Ge3Si5 [R3m] (uniaxial strain ∥ [0001]: -0.8%) was studied in r²SCAN, where its minimum optical phonon frequency ω_min at the Γ point (imaginary modes negative) equals 63.93 cm^-1. Within PBEsol, PbSiGe6 [I-4] (+3% biaxial strain parallel to (001)) (remark: without LO-TO splitting) is found to have an ω_max(Γ) of 332 cm^-1.